Simulation summary

formula, symmetry, method, electronic density of states near the Fermi level (within about 0.4 eV) [states/eV per atom]
W₃TiS₈, "P6̄m2, No. 187", rev-vdW-DF2, 0.152